tantalum nitride in P-6m2, hexagonal, freestanding [2-1-10]-oriented nanowire, 0.92 nm in diameter,, 18-atom Ta₉N₉ repeat unit, competing spin configuration, largest moment 0.25 μB, sum of moments 0.45 μB
functional: PBEsol on rescaled r2SCAN geometries
remark: functionals differ widely on its moments
E − E_ref per 18-atom cell (ref. = spin state with local moments up to 0.19 μB and a summed moment of 0.28 μB): 0.006 eV